Computed values

Compound & Space group & Method & net magnetic moment μ [μ_B/atom] \\
\hline
KMnAsO4 & Pna21 & DFT-r2SCAN & 0.00 \\
V9Ge2Si & P-4m2 & DFT-PBE & 0.00 \\